{"formula": "WRu3Si2", "sg": "P4/mmm", "xc": "HSE06", "average DOS within approximately ±0.2 eV of the Fermi level [states/eV per atom]": 0.250}
{"formula": "ReIr5", "sg": "Cmmm", "case": "+3% biaxial strain in the (001) plane", "xc": "HSE06", "average DOS within approximately ±0.2 eV of the Fermi level [states/eV per atom]": 0.598, "elastic strain energy [meV atom⁻¹]": 52.98, "direction-averaged in-plane stress σip (positive for tension) [GPa]": 18.80}
{"formula": "PdTeSe", "sg": "P3m1", "xc": "LDA", "average DOS within approximately ±0.2 eV of the Fermi level [states/eV per atom]": 0.458, "mean carrier speed at the Fermi energy [10⁵ m/s]": 5.962}
{"formula": "Mo5RuRhAl", "sg": "Pmm2", "xc": "r2SCAN", "remark": "doubtful", "average DOS within approximately ±0.2 eV of the Fermi level [states/eV per atom]": 0.405}